DFT results

Calculations on an O atom (neighbours Ga at 1.82 Å (which has 4 O), Zn at 1.92 Å (4 O), In at 2.15 Å (4 O); 2.68 Å from the defect) at an O vacancy (charge +2; the missing O was bonded to 2 Ga and 1 Zn; nearest metals Zn at 2.6 Å, Ga at 3.0 Å, Zn at 3.1 Å, Ga at 3.1 Å and In at 3.1 Å) in a-In–Ga–Zn–O with cation ratio In:Ga:Zn = 1:1:4 with r2SCAN with a full core hole (remark: such values missed their lab check; a learned potential made the glass; includes a lasting rearrangement of the glass) yield a chemical shift of the O K absorption edge onset vs. the same atom with the defect absent of -0.29 eV and an O K-edge XAS spectral centroid relative to that of the same atom in the absence of the defect of -0.03 eV.
With r2SCAN with half a core hole, we obtain for an O atom (neighbours Zn at 1.99 Å (which has 4 O), In at 2.15 Å (4 O), In at 2.18 Å (5 O), In at 2.34 Å (6 O); 1.94 Å from the defect) at an O vacancy (charge +2; the missing O was bonded to 2 In and 2 Zn; nearest metals Zn at 2.0 Å, In at 2.2 Å, In at 2.5 Å, Zn at 2.6 Å and Ga at 3.1 Å) in a-InGaZnO4 (remark: such values missed their lab check; a learned potential made the glass; includes a lasting rearrangement of the glass) a chemical shift of the O K absorption edge onset vs. the same atom with the defect absent of -0.12 eV and an O K-edge XAS spectral centroid relative to that of the same atom in the absence of the defect of -0.27 eV.
Calculations on an O atom (neighbours Zn at 1.93 Å (which has 4 O), In at 2.09 Å (4 O), In at 2.29 Å (5 O), Zn at 2.42 Å (5 O); 2.71 Å from the defect) at an O vacancy (charge +2; the missing O was bonded to 2 In and 1 Ga; nearest metals In at 2.2 Å, Ga at 2.7 Å, Zn at 2.7 Å, In at 2.7 Å and Zn at 3.0 Å) in a-In–Ga–Zn–O with cation ratio In:Ga:Zn = 2:1:1 with r2SCAN with half a core hole (remark: such values missed their lab check; a learned potential made the glass) yield a chemical shift of the O K absorption edge onset vs. the same atom with the defect absent of -0.98 eV and an O K-edge XAS spectral centroid relative to that of the same atom in the absence of the defect of -0.05 eV.
Calculations on an O atom (neighbours Ga at 1.86 Å (which has 4 O), Ga at 1.90 Å (4 O), In at 2.18 Å (5 O); 2.46 Å from the defect) at an O vacancy (charge 0; the missing O was bonded to 3 In; nearest metals In at 1.6 Å, In at 2.0 Å, In at 2.2 Å, Ga at 3.0 Å and Zn at 3.2 Å) in amorphous In-Ga-Zn oxide (In:Ga:Zn = 4:2:3) with r2SCAN with a full core hole (remark: such values missed their lab check; a learned potential made the glass) yield a chemical shift of the O K absorption edge onset vs. the same atom with the defect absent of -0.23 eV and an O K-edge XAS spectral centroid relative to that of the same atom in the absence of the defect of -0.03 eV.
With r2SCAN with half a core hole, we obtain for an O atom (of a hydroxyl; neighbours Zn at 2.08 Å (which has 4 O), In at 2.18 Å (5 O), In at 2.35 Å (6 O); H at 0.985 Å; 0.99 Å from the defect) at interstitial H (charge +1; as a hydroxyl; nearest metals In at 2.5 Å, In at 2.7 Å, Zn at 2.7 Å, In at 2.9 Å and In at 3.1 Å) in amorphous In-Ga-Zn oxide (In:Ga:Zn = 10:1:1) (remark: such values missed their lab check; a learned potential made the glass) a chemical shift of the O K absorption edge onset vs. the same atom with the defect absent of 2.43 eV and an O K-edge XAS spectral centroid relative to that of the same atom in the absence of the defect of 1.16 eV.
Calculations on an O atom (neighbours Ga at 1.95 Å (which has 3 O), In at 2.23 Å (6 O), In at 2.23 Å (6 O), In at 2.37 Å (6 O); 2.6 Å from the defect) at an O vacancy (charge 0; the missing O was bonded to 1 In and 2 Ga; nearest metals Ga at 1.7 Å, Ga at 1.7 Å, In at 2.5 Å, In at 2.9 Å and Ga at 3.2 Å) in amorphous ternary oxide containing indium and gallium in a mole ratio of 1 to 1 with LAK with a full core hole on r2SCAN geometries (remark: such values missed their lab check; a learned potential made the glass) yield a chemical shift of the O K absorption edge onset vs. the same atom with the defect absent of 0.01 eV and an O K-edge XAS spectral centroid relative to that of the same atom in the absence of the defect of -0.37 eV.
With r2SCAN with a full core hole, we obtain for an O atom (of a hydroxyl; neighbours Zn at 1.98 Å (which has 4 O), In at 2.17 Å (5 O), Zn at 2.33 Å (5 O); H at 0.996 Å; 1.0 Å from the defect) at interstitial H (charge +1; as a hydroxyl; nearest metals Zn at 2.5 Å, In at 2.6 Å, Zn at 2.6 Å, Zn at 2.6 Å and Zn at 2.6 Å) in amorphous ternary oxide containing indium and zinc in a mole ratio of 1 to 3 (remark: such values missed their lab check; a learned potential made the glass) a chemical shift of the O K absorption edge onset vs. the same atom with the defect absent of 1.84 eV and an O K-edge XAS spectral centroid relative to that of the same atom in the absence of the defect of 0.81 eV.
With LAK with a full core hole on r2SCAN geometries, we obtain for the O atom (of those within 4 Å) whose 1s level changes most at an O vacancy (charge 0) in a-In2O3 (remark: such values missed their lab check; a learned potential made the glass; most sites may ionize in a larger cell; some sites aren't minima in HSE06; some sites include a lasting rearrangement of the glass) a mean change in the oxygen K-edge X-ray absorption onset energy of the same atom on introducing the defect (12 sites) of -0.29 eV, an edge-onset shift ΔE in the O K-edge absorption spectrum versus the same atom in the defect-free host, lowest of 12 sites of -0.83 eV, an edge-onset shift ΔE in the O K-edge absorption spectrum versus the same atom in the defect-free host, highest of 12 sites of 0.22 eV, an O K-edge onset shift std. dev. (1σ, 12 sites) of 0.30 eV, a shift of the onset of the O K-edge absorption (relative to the same atom without the defect, mean over the 5 sites where it's bonded to 3 In) of -0.34 eV and a shift of the onset of the O K-edge absorption (relative to the same atom without the defect, mean over the 7 sites where it's bonded to 4 In) of -0.26 eV.